DFT results

Within r2SCAN+rVV10//rev-vdW-DF2, the bond-breaking step that turns adsorbed AlHF2 into adsorbed AlHF plus fluorine adatom on Al/Ru-terminated RuAl(110) (remark: the same calculation in rev-vdW-DF2 missed its lab check; the slab's lower magnetic state isn't used; the top lies below the separated reactants or products) is found to have an activation barrier from the adsorbed reactant of 0.44 eV and an energy of the transition state relative to the gas-phase reactant of -2.63 eV.
adsorbed HCN → adsorbed CH + adsorbed N on η2-CuAl(001) with Al/Cu termination, lattice axes labelled so that b < c < a was studied in optB88-vdW//rev-vdW-DF2 (remark: the same calculation in rev-vdW-DF2 missed its lab check; the barrier may be too low, as DFT didn't follow the whole path), where its activation barrier from the adsorbed reactant equals 1.75 eV and its energy of the transition state relative to the gas-phase reactant equals 0.25 eV.
Within optB88-vdW//rev-vdW-DF2, the reaction Ir(MeCp)(cod)* → Ir(cyclo[CCH2CH2CHCHCH2CH2CH])(MeCp)* + H* on Ir(211) precovered with 7.7 CO per nm² (1.82 nm² cell, cod: 1,5-cyclooctadiene) (remark: the same calculation in rev-vdW-DF2 missed its lab check on clean surfaces' barriers) is found to have an activation barrier from the adsorbed reactant of 1.29 eV and an energy of the transition state relative to the gas-phase reactant of -0.12 eV.
Within rev-vdW-DF2, the SiCl3–H bond-breaking step SiHCl3* → SiCl3* + H* on Si-terminated t-WSi2(112) with 4.0 N(CH3)2 nm⁻² preadsorbed (slab area 1.24 × 10⁻¹⁴ cm² per cell) (remark: this method missed its lab check on clean surfaces' barriers; the barrier may be too low, as DFT didn't follow the whole path) is found to have an activation barrier from the adsorbed reactant of 0.88 eV and an energy of the transition state relative to the gas-phase reactant of 0.51 eV.